{"compound": "gaseous La(NHMe)3", "system": "name: tris(methylamido)lanthanum", "method": "binary-encounter-Bethe (BEB) theory on G0W0 levels//ωB97X-D3(BJ)", "remark": "not checked against measurements", "electron-impact ionization rate coefficient (Maxwellian electrons, kT = 2 eV) [m³/s]": 1.6e-15, "electron-impact ionization rate coefficient (Maxwellian electrons, kT = 3 eV) [m³/s]": 9.1e-15, "electron-impact ionization rate coefficient (Maxwellian electrons, kT = 5 eV) [m³/s]": 4.5e-14, "electron-impact ionization rate coefficient (Maxwellian electrons, kT = 10 eV) [m³/s]": 2e-13}
{"compound": "fluorinated rutile TiO2(110), with 5.2 terminal F and 5.2 bridging F per nm²", "system": "etch step *TiF + *O + HF(g) + H2O(g) → *TiF-F + *O-H + H2O(g) (HF splitting its H-F bond over TiF and O, with H2O as the proton's relay), 1.15 nm² cell", "method": "HSE06-D3(BJ)//r2SCAN+rVV10", "remark": "not checked against measurements; a better way to the gas may need less; sensitive to the slab's thickness; the product is barely a minimum; the surface is metastable, as it has a lower form", "desorption energy of the gaseous product [eV]": 0.59}
{"compound": "cubic C (carbon)", "space_group": "Fd-3m, #227", "system": "tungsten on a lattice site, spin magnetic moments of 0 and 1 μB in charge states -2 and -3, respectively", "method": "HISS", "remark": "an unsure charge correction; such values missed their lab check", "emission width at 0 K (hole capture at charge -3) [eV]": 0.09}
{"compound": "wurtzite GaN", "space_group": "P63mc", "system": "Be on Ga's site next to a vacancy of Ga, net spin 2 μB at charge +2 and 1 μB at charge +1", "method": "DD-r2SCAN", "remark": "the same atoms are lower as another defect; such values missed their lab check", "emission width at 0 K (electron capture at charge +2) [eV]": 0.43}
{"compound": "ZnSe (F-43m) with I on 6.25% of the Se sites (1.4×10²¹ cm⁻³)", "system": "periodic array of neutral dopants, at the undoped r2SCAN lattice, no spin-orbit coupling", "method": "DFT (r2SCAN)", "remark": "not checked against measurements; the sampled k-points may miss some valleys", "Fermi level above the conduction band edge (undoped host with as many electrons in jellium) [eV]": 1.354}
{"compound": "a-InGaZnO (In:Ga:Zn = 3:1:1)", "system": "O atom (bonded to 2 In and 2 Zn; 2.41 Å from the defect) at interstitial H (charge -1; as a hydroxyl; nearest metals Zn at 2.4 Å, Zn at 2.7 Å, In at 2.7 Å, In at 2.9 Å and In at 2.9 Å)", "method": "DFT (r2SCAN)", "remark": "not checked against measurements; a learned potential made the glass; metals trap two of the electrons, and in HSE06 such forms are almost never as stable as charge +1; includes a lasting rearrangement of the glass; without the cell's charged background, about 0.2 eV higher per unit of positive charge; with the core hole its sign may differ", "initial-state O 1s binding-energy shift (relative to its element's mean in the defect-free film) [eV]": 0.21, "initial-state O 1s binding-energy shift (relative to the same atom without the defect) [eV]": 0.23}
{"compound": "adsorbate-free TiN(100)", "system": "ordered monolayer of the sulfonic acid C8H18O3S (R-SO3H → RSO3* + ½ H2, R = octyl), molecular coverage 3.74 nm⁻², 1 per periodic cell", "method": "r2SCAN+rVV10 on rev-vdW-DF2 geometries", "remark": "this kind of calculation missed its lab check; such changes were mostly too negative", "change in work function on coating [eV]": 1.24}
{"compound": "fluorinated α-Al2O3(0001), with 15.3 F per nm²", "system": "reaction Al(CH3COO)2* + F* → Al vacancy + AlF(CH3COO)2(g) at a top Al atom (originally bonded to 3 O and 3 F), 1.37 nm² cell", "method": "rev-vdW-DF2//r2SCAN+rVV10", "remark": "not checked against measurements", "desorption energy of the etch product [eV]": 2.40}
{"compound": "reaction MoCp(NO)* → Mo(NO)* + (Cp)* on Mo(111)", "method": "harmonic transition-state theory on optB88-vdW//rev-vdW-DF2", "remark": "the same calculation in rev-vdW-DF2 missed its lab check on barriers", "log10 of the forward rate constant in s⁻¹ (200 °C)": 7.2, "log10 of the forward rate constant in s⁻¹ (300 °C)": 8.1, "log10 of the forward rate constant in s⁻¹ (400 °C)": 8.8}
{"compound": "zinc blende gallium(III) phosphide", "space_group": "F-43m, #216", "system": "tantalum-on-gallium substitution, charge 0, spin 1, about Td symmetry, nucleus: P with 4 Ga at 2.35 to 2.36 Å, 5.96 Å from the atom with the most spin, mean of 12 alike", "method": "r2SCAN on HSE06 geometries", "net spin on the atom (in its Voronoi cell) [electrons]": 0.006}
{"compound": "cubic HfN (hafnium mononitride)", "space_group": "Fm-3m, #225", "system": "sheared along [11-2] on (111), cell otherwise free to relax", "method": "DFT (PBEsol)", "remark": "past the first instability in r2SCAN", "true shear stress (at 28% shear strain) [GPa]": 40.9, "true shear stress (at 31.5% shear strain) [GPa]": 42.6, "true shear stress (at 35% shear strain) [GPa]": 44.0, "true shear stress (at 38.5% shear strain) [GPa]": 45.1, "true shear stress (at 42% shear strain) [GPa]": 45.3, "true shear stress (at 45.5% shear strain) [GPa]": 45.0}
{"compound": "the reaction MoH2Cp2(g) + Si2H6(g) → MoSi2(s) + 2 CpH(g) + 3 H2(g)", "method": "r2SCAN+rVV10//rev-vdW-DF2", "remark": "this method missed its lab check, putting depositions too far uphill", "electronic reaction energy [eV]": -1.61, "reaction free energy with each gas at 1 bar (200 °C) [eV]": -3.36, "reaction free energy with each gas at 1 bar (300 °C) [eV]": -3.71, "reaction free energy with each gas at 1 bar (400 °C) [eV]": -4.07}
{"compound": "MgZnO2:Ce (space group Pmc2₁) with Ce substituting 12.5% of Zn, [Ce_Zn] = 2.6×10²¹ cm⁻³", "system": "ordered alloy, neutral dopants in a periodic supercell, undoped r2SCAN lattice parameters, without SOC", "method": "DFT (r2SCAN)", "remark": "not checked against measurements; dopant states pin the Fermi level, so the carrier count is an estimate", "mean energy of the second-lowest majority-spin Ce f level in the conduction band (above the valence band edge) [eV]": 5.36, "bottom of the second-lowest majority-spin Ce f level in the conduction band (above the valence band edge) [eV]": 4.72, "top of the second-lowest majority-spin Ce f level in the conduction band (above the valence band edge) [eV]": 6.37, "filling of the second-lowest majority-spin Ce f level in the conduction band [%]": 0.0, "share on Ce of the second-lowest majority-spin Ce f level in the conduction band [%]": 86}
{"compound": "bare wurtzite ZnO(10-10) surface", "system": "surface Zn atom (bonded to 3 O, and to C of the adsorbate; 0.3 Å above the adsorbate-free surface's top heavy atom; one of 2 alike) beside the adsorbed product of the step AlMe2* → AlMe* + Me* (earlier: AlMe3 monomer dissociates at its bond to Me), adsorbed at an areal density of 0.75/nm²", "method": "r2SCAN on r2SCAN+rVV10 geometries", "remark": "the product may have lower forms", "Bader charge of Zn (ground state) [e]": 1.06, "Bader charge of Zn (with the core hole, counting its charge) [e]": 1.64, "range of the initial-state Zn 2p3/2 shifts over the like atoms (highest less lowest) [eV]": 0.25}
{"compound": "Zr on Si's site near the interface of orthorhombic Hf0.5Zr0.5O2(100) on amorphous SiO2", "system": "1.1 Å into the amorphous SiO2 from interface 1, at a site bonded to 4 O", "method": "hybrid DFT (HSE06)", "remark": "one site in one model", "net spin moment (charge state -1) [μB]": 1, "length of the Zr atom's shortest bond, to O (charge state -1) [Å]": 1.861, "intrinsic atomic orbital (IAO) charge of the Zr atom (charge state -1) [e]": 1.21, "largest Hirshfeld spin of one atom, on Zr (charge state -1) [μB]": 0.78}
{"compound": "the gas-phase oxidative addition NiCl2 + CH3CH2I → Ni(C2H5)Cl2I", "method": "PBE0-D3(BJ)//ωB97X-D3(BJ)", "remark": "the same calculation in ωB97M-V missed its lab check on transition metals' reaction enthalpies; spin-contaminated; a ground state's spin is unsure; a species has a lower, rearranged form", "reaction enthalpy at 298 K [kJ/mol]": 74.1}